Simulation summary

Q: What does DFT-r2SCAN give for Al2InP2As (Cm, #8)?
A: The volume per atom is 22.8 Å3/atom.